Simulation summary

With r2SCAN+rVV10, we obtain for the (1 1 1) radium nitrate surface (space group Pa-3, #205) an ionization potential (IP) of 7.40 eV.